Crystal, Space group, Case, Functional, Remark, Result
Ag2S4SnZn, I-42m, +0.5% biaxial strain parallel to (110), DFT-HSE06, -, calculated band gap 1.38 eV
Hf2ZrS4Te2, P3m1, -, rVV10, -, density of states within about 0.2 eV of the Fermi level 0.270 states/eV per atom
KAgF2, P63/mmc, -3% biaxial strain in the (11-20) plane, DFT-r2SCAN, -, lattice constant a 3.478 Å; lattice constant c 11.86 Å; density 4.784 g/cm³; mean distance to the nearest neighbour 2.501 Å; shortest distance from F to its first shell of neighbours 2.483 Å; longest distance from F to its first shell of neighbours 2.840 Å
CoO3Sr2, Immm, in the Ca2CoO3 lattice, DFT-r2SCAN, without LO-TO splitting, highest zone-center phonon frequency 703 cm-1